First-principles data

1. SnGeTe2 (R3m): derived from AMSET without the carriers' screening of phonons (r2SCAN's bands fitted to HSE06's, with spin-orbit coupling), and from the phonons' Boltzmann equation (r2SCAN+rVV10) maximum n-type thermoelectric figure of merit at room temperature using the computed κL 0.28
2. InAlP2 (I-42d), temperature: 300: derived from AMSET without the carriers' screening of phonons (r2SCAN's bands fitted to HSE06's, with spin-orbit coupling), and from the phonons' Boltzmann equation (r2SCAN+rVV10) maximum n-type thermoelectric figure of merit at room temperature using the computed κL 0.01
3. chalcopyrite ZnSiSb2, temperature: 300: derived from AMSET without the carriers' screening of phonons (r2SCAN's bands fitted to HSE06's, with spin-orbit coupling), and from the phonons' Boltzmann equation (r2SCAN) maximum n-type thermoelectric figure of merit at room temperature using the computed κL 0.10
4. InNaSb3As (Pnma, orthorhombic), temperature: 300: derived from AMSET without the carriers' screening of phonons (r2SCAN's bands fitted to HSE06's, with spin-orbit coupling), and from the phonons' Boltzmann equation (r2SCAN) maximum n-type thermoelectric figure of merit at room temperature using the computed κL 0.24
5. MgAs2Te2Se2 (Pnma, orthorhombic): derived from AMSET without the carriers' screening of phonons (r2SCAN's bands fitted to HSE06's, with spin-orbit coupling), and from the phonons' Boltzmann equation (r2SCAN+rVV10) maximum n-type thermoelectric figure of merit at room temperature using the computed κL 0.19
6. TiCu3NaSe4 (P-43m, cubic), temperature: 300: derived from AMSET without the carriers' screening of phonons (r2SCAN's bands fitted to HSE06's, with spin-orbit coupling), and from the phonons' Boltzmann equation (r2SCAN) maximum n-type thermoelectric figure of merit at room temperature using the computed κL 0.25
7. CdAg2GeTe4 (I-4, tetragonal), temperature: 300, bands: hse06, carriers: electrons, doping: 19: derived from AMSET without the carriers' screening of phonons (r2SCAN's bands fitted to HSE06's, with spin-orbit coupling), and from the phonons' Boltzmann equation (r2SCAN+rVV10) maximum n-type thermoelectric figure of merit at room temperature using the computed κL 0.24